Within LAK ΔSCF on r²SCAN geometries, an In atom (neighbours O at 2.13, 2.13, 2.22 and 2.28 Å; H at 1.77 Å; nearest metal Zn at 3.19 Å; 1.77 Å from the defect) at an O vacancy holding one H (charge -1; as H on metal; the missing O was bonded to 1 In, 1 Ga and 2 Zn; nearest metals Ga at 1.7 Å, Zn at 1.9 Å, In at 2.4 Å, Zn at 2.5 Å and Ga at 3.5 Å) in InGaZnO<sub>4</sub> quenched into the amorphous state at 3 K ps⁻¹ (remark: not checked against measurements; a learned potential made the glass; it may ionize in a larger cell; metals trap two of the electrons, and in HSE06 such forms are almost never as stable as charge +1; without the cell's charged background, about 0.2 eV higher per unit of positive charge) is found to have a core-level In 3d binding-energy shift (relative to its element's mean in the defect-free film) of -0.22 eV.